CaPdTe in Pnma; PBE; calculated band gap: 0.00 eV
AcPtSb in P63/mmc, hexagonal; r²SCAN+rVV10; density: 11.16 g/cm³; cohesive energy: 5.56 eV/atom; states at Fermi level: 0.19 per eV per atom
KAg3Te3 in Fmmm, orthorhombic; r²SCAN+rVV10; energy of formation: -0.29 eV per atom
Dy2O2IBr in P4mm; rev-vdW-DF2; density: 7.14 g/cm³; energy above competing phases: 4 meV/atom
Fe2TiO4 in C2/m, monoclinic; r²SCAN+U; energy of formation: -2.25 eV per atom [experimental value: Fe2TiO4 (ulvospinel, Fd-3m): formation enthalpy -1497.4 kJ/mol (298.15 K)]
MgTi2O4 in Cmcm; the learned potential PET-MAD, at its own relaxed structure and not DFT's; volume in a learned potential, at its own relaxed structure: 9.76 Å³ per atom; formation energy in a learned potential, at its own relaxed structures: -3.096 eV per atom; energy above rivals in a learned potential, at its own relaxed structures: 41 meV per atom
Ti2FeIrSb2 in R3m, rhombohedral; r²SCAN; energy of formation: -0.62 eV per atom
LiPt2Cu in P63/mmc, hexagonal; r²SCAN; density: 14.00 g/cm³; cohesive energy: 4.60 eV/atom; states at Fermi level: 0.33 per eV per atom
LiV2F7 in C2221, orthorhombic; r²SCAN+rVV10; density: 3.71 g/cm³; energy above competing phases: 6 meV/atom; cohesive energy: 5.06 eV/atom
GdBO3 in P21/c, monoclinic; r²SCAN; density: 6.04 g/cm³; energy above competing phases: 28 meV/atom; cohesive energy: 7.03 eV/atom
defect chalcopyrite ZnAl2Te4; r²SCAN+rVV10; calculated least direct gap: 2.19 eV
Hf3Ta2N3 in I4/mmm; PBE; net moment: 0.00 μB per atom